DFT results

gaseous SnO(OH)⁺, singlet, rearranged, cation of: hydroxooxotin | ωB97X-D3(BJ) | shortest tin–oxygen distance 1.988 Å
gaseous Sn(OH)4⁺, doublet, cation of: tetrahydroxotin | ωB97X-D3(BJ) | length of the shortest bond between central Sn and ligand O 1.893 Å | max. central atom-ligand distance d(Sn-O) 2.005 Å | min ∠O-Sn-O 68 ° | θ_max(O–Sn–O) 131 °